1. zinc-blende GeSi, (110)-oriented surface, slab: large: the study of adsorption in HSE06 (starting from r²SCAN's structures) CO adsorption energy (HSE06) -0.86 eV